Ga$_2$O$_3$ (amorphous), O atom (neighbours Ga at 1.79 Å (which has 4 O), Ga at 1.87 Å (5 O), Ga at 1.99 Å (6 O)), defect-free, quenched sample 6, 1 eV broadening, energy scale calibrated to ZnO's measured peak by r2SCAN with half a core hole (remark: not checked against measurements; a learned potential made the glass) -> O K-edge XANES peak height (absolute cross section, peak 1 of 2) 1.26 Mb, X-ray absorption cross-section σ at the 2nd of 2 O K-edge peaks 1.07 Mb
amorphous indium-zinc oxide (1:3 In:Zn), O atom (bonded to 4 Zn; 3.18 Å from the defect) at an O vacancy with one H 3.9 Å away (charge -1; as H on metal; the missing O was bonded to 1 In and 3 Zn; the metals nearest to the vacant site are Zn at 1.5 Å, Zn at 1.7 Å, Zn at 1.8 Å, Zn at 2.6 Å and Zn at 2.9 Å) by r2SCAN meta-GGA (remark: such values missed their lab check; a learned potential made the glass; metals trap two of the electrons, and in HSE06 such forms are almost never as stable as charge +1) -> electric quadrupole coupling constant C_Q of the O-17 nucleus 2.09 MHz, electric field gradient asymmetry parameter 0.15
regular Hf atom (as a self-trapping site) near the interface of HfO2/SiO2 on Si(110), 1.8 Å into the amorphous HfO2 from interface 3, the second interface of SiO2 with HfO2, at a site bonded to 5 O, Fermi level at the VBM of Si by HISS (remark: one site in one model; not checked against measurements) -> formation energy from the neutral site as built, charge 0 0.00 eV
gas-phase ligand exchange Ni(Me-amd)2 + BH3 → NiH(Me-amd) + BH2N(C(CH3)(NCH3))(CH3), Me-amd: N,N'-dimethylacetamidinate by r2SCAN-D4//ωB97X-D3(BJ) (remark: not checked against measurements) -> ΔH of reaction at 298 K 6.6 kJ/mol
TiC (Fm-3m), Re on Ti's site by r2SCAN meta-GGA -> QTAIM atomic charge q(Re) 1.45 e, local magnetic moment on Re 0 Bohr magnetons, nearest Re–C separation 2.14 Å
a shorted capacitor of wurtzite Al0.75Y0.25N (0001) between Zr-ended ZrN(111) electrodes, 8 cation planes thick, ordered alloy with zigzag chains of the rarer cation, rock-salt ZrN strained to fit the film, abrupt single-domain model by r2SCAN+rVV10 (remark: not checked against measurements) -> out-of-plane lattice strain in the center of the film relative to bulk under the same in-plane strain 0.4 %, mean out-of-plane polar shift between the cation and anion sublattices in the bulk 0.57 Å
gaseous Se(SiH3)Cl, name: chloro(silyl)selenium by binary-encounter-Bethe (BEB) theory on G0W0 levels//ωB97X-D3(BJ) (remark: this method missed its lab check) -> peak value of the total electron ionisation cross-section Q$_{ion}$ 12.5 Å²
monoclinic ZrO2 (P21/c), Cl on O's site next to N on O's site, charge -1, spin 1/2, on the O site with 4 Zr at a mean 2.21 Å and the O site with 3 Zr at a mean 2.09 Å, about C1 symmetry, nucleus: N with 4 Zr at 2.13 to 2.24 Å, part of the defect, 4.81 Å from the atom with the most spin by DD-PBE0 on HSE06 geometries -> ¹⁴N Fermi contact hyperfine constant -0.06 MHz, nitrogen-14 anisotropic hyperfine parameter (A∥ − a)/2 -0.02 MHz, C$_Q$(¹⁴N) -0.74 MHz, net spin within the atom's Voronoi cell 0.000 electrons
tungsten (110) after deposition of 14.2 F per nm² onto the bare surface, one impact of a neutral 25 eV Ar atom, incident along the normal, aimed at a point 0.1 Å from the highest W atom, on a line that passes 1.27 Å from F 1.6 Å above the top and 1.48 Å from F 1.6 Å above the top, slab at 0 K by r2SCAN+rVV10 on r2SCAN geometries (remark: not checked against measurements; one trajectory, not a mean) -> total-energy difference, final state (relaxed slab, departed species at rest) minus initial state (undisturbed slab, free projectile) 10.05 eV
bare GaN(10-10), C atom (bonded to H and 2 C, and to Ga of the surface) of intact adsorbed hexafluoroacetylacetone (enol), coverage 1.01 per nm² by HSE06 ΔSCF on r2SCAN+rVV10 geometries (remark: not checked against measurements; at best metastable, as a reacted form is lower) -> C 1s core-level shift relative to C bonded to H and 2 C in gas-phase Hhfac -2.16 eV
Mo (Im-3m), Cu-H pair (Cu on Mo's site and interstitial H), 108-site supercell, 2.79 Å apart, sharing 2 host neighbours, H beside 4 Mo by PBEsol on rescaled r2SCAN geometries (remark: not checked against measurements) -> E$_{bind}$ (> 0 attractive, < 0 repulsive) 0.141 eV
clean ZrN(100) surface with an adsorbed Sn_5 cluster, lowest flat-lying form by r2SCAN+rVV10 -> minimum Sn-Sn interatomic distance in the cluster 3.30 Å, d$_{min}$(N_surf) 2.27 Å, net Bader charge of the cluster -1.37 e, m$_s$ of the cluster (Hirshfeld, net) 0.0 Bohr magnetons, binding energy of the cluster to the surface, relative to the free cluster in the same frozen geometry (positive if bound) 11.92 eV
gaseous InMe(dmp), name: (3-dimethylaminopropyl)(methyl)indium by G0W0@ωB97X-D3(BJ)//ωB97X-D3(BJ) (remark: not checked against measurements) -> BE of occupied level 19 (levels counted from the highest, degeneracies grouped) 22.0 eV, BE of occupied level 20 (levels counted from the highest, degeneracies grouped) 22.6 eV, BE of occupied level 21 (levels counted from the highest, degeneracies grouped) 22.8 eV, BE of occupied level 22 (levels counted from the highest, degeneracies grouped) 23.5 eV, BE of occupied level 23 (levels counted from the highest, degeneracies grouped) 24.7 eV, BE of occupied level 24 (levels counted from the highest, degeneracies grouped) 29.3 eV
hydroxylated monoclinic HfO2(-111), with 2.3 terminal OH and 2.3 bridging OH per nm², reaction O-H* + O-Hf(OtBu)3* → (O)2Hf(OtBu)2* + tBuOH (later ligand exchange; following O-H* + Hf(OtBu)4 → O-Hf(OtBu)3* + tBuOH; the grafted Hf is bonded to two O of the surface), 1.31 nm² cell by r2SCAN+rVV10 (remark: the saddle may be that of another motion) -> ZPE correction to E$_a$ -0.01 eV
a 3-atom Sb cluster on Pt(111), lowest flat-lying form by r2SCAN+rVV10 (remark: the program warned about an electronic state) -> minimum Sb-Sb interatomic distance in the cluster 3.63 Å, d$_{min}$(Pt_surf) 2.53 Å, net Bader charge of the cluster 2.15 e, m$_s$ of the cluster (Hirshfeld, net) 0.0 Bohr magnetons, binding energy of the cluster to the surface, relative to the free cluster in the same frozen geometry (positive if bound) 12.70 eV
amorphous Al$_2$O$_3$ on an amorphous InGa$_3$Zn$_2$O$_8$ substrate, interstitial H (charge +1; 0.9 Å into the amorphous InGa3Zn2O8 from the interface; nearest its centre are H at 0.0 Å, O at 1.0 Å and O at 1.9 Å) in a stack by PBEsol on HSE06 geometries (remark: atoms' shifts narrowly missed their lab check; one small model of the interface) -> defect-induced O 1s XPS binding energy shift in the initial-state approximation for the one atom of the higher-valued of 2 types located 3.2 Å from the center of the defect 0.23 eV, initial-state O 1s binding energy shift due to the defect, for a single atom 3.4 Å from the defect centre 0.23 eV, initial-state O 1s binding energy shift due to the defect, for a single atom 3.5 Å from the defect centre 0.21 eV
clean (111) surface of aluminum, N atom (bonded to 3 Al of the surface) of reacted NO (split into N (on Al) and O (on Al)), coverage 0.91 per nm² by PBEsol ΔSCF on r2SCAN+rVV10 geometries (remark: its lab check passed, but had no case like this; other products may be lower) -> E$_B$(N 1s) (E$_F$ = 0, calibrated to one experimental line) 395.83 eV
missing O atom with N added, near the boundary of amorphous HfO$_2$ on amorphous SiO$_2$, 2.7 Å into the amorphous HfO2 from interface 1 by HSE06 hybrid DFT (remark: one site in one model) -> total spin magnetization in charge state 0 1 Bohr magnetons, nearest-neighbor distance of the N atom, to Hf, charge state 0 2.128 Å, atomic charge of N in the intrinsic atomic orbital basis, charge state 0 -0.71 e, maximum on-site spin moment from Hirshfeld partitioning, on N, charge state 0 0.72 Bohr magnetons
rhombohedral LaAlO$_3$ (R$\bar{3}$c, #167), palladium interstitial by DD-RSH-CAM (remark: a lower state may be missing; a further charge may be stable; this method missed its lab check) -> highest thermodynamically stable charge state 2 e, lowest thermodynamically stable charge state 0.00 e
gaseous Mo2Cl10 in the saturated vapor over solid Mo2Cl10, molecular crystal, space group P21/c, 4 formula units per primitive cell by r2SCAN+rVV10//rev-vdW-DF2 (remark: the same calculation in rev-vdW-DF2 missed its lab check on differences between like compounds; melting and decomposition are ignored; the crystal's vibrations may need more k-points; the crystal's electronic state is unsure) -> equilibrium mole fraction at the temperature corresponding to a vapor pressure of 1 mmHg 7.6e-05
non-crystalline SiO$_2$ with free OH at an areal density of 1.4 nm⁻², etch step (*O)2SiF2 + HCl(g) → (*O)SiClF2 + *OH (HCl breaking the Si-O back bond; once the site has reacted with 1 HF), at the Si that starts bonded to F at 1.58, F at 1.58, O at 1.59 and O at 1.61 Å, whose 1.59 Å bond breaks, 1.45 nm² cell by HSE06-D3(BJ)//r2SCAN+rVV10 (remark: not checked against measurements; one patch of a glass that a learned potential made; one site of one small amorphous model; the surface is metastable, as it has a lower form) -> energy of adsorption before reaction (negative = favourable) -0.38 eV, energy change on forming the product from the separated reactants 0.20 eV, product energy relative to the separated reactants at the best site found -0.39 eV
diffusion of the interstitial F in bulk tetragonal WSi2 by r2SCAN meta-GGA (remark: this method missed its lab check) -> barrier to migration 0.32 eV
substitutional tin (Sn_Ga) with additional hydrogen near the a-HfO$_2$/a-InGa$_3$Zn$_2$O$_8$ heterointerface, 1.2 Å into the amorphous InGa3Zn2O8 from interface 1 by r2SCAN meta-GGA (remark: one site in one model; includes a wider rearrangement of the stack; not checked against measurements) -> dissociation energy for release of a free H atom, defect charge q = +1 in both initial and final states 0.59 eV, energy required to remove the H atom to a free atom, with the Fermi level at the VBM of amorphous InGa$_3$Zn$_2$O$_8$ 4.93 eV, binding energy with respect to atomic H (positive = exothermic binding) at E$_F$ = E$_V$ + E$_g$/2 of amorphous InGa$_3$Zn$_2$O$_8$ 4.07 eV, binding energy E$_b$ referenced to an isolated H atom, positive for a bound state, for the Fermi level at the conduction band minimum of amorphous InGa$_3$Zn$_2$O$_8$ 3.22 eV
(0001)-oriented β-Si$_3$N$_4$ with 6.0 NH$_2$ and 6.0 NH surface species per nm², band of the Si-N stretch of NH2 bonded to Si (3 modes per cell) at the reacting site before the step N-H* + Si(nPr)Cl3 → N-Si(nPr)Cl2* + HCl, 1.5 nm² cell by rev-vdW-DF2 -> ⟨d⟩ of the stretching bonds 1.741 Å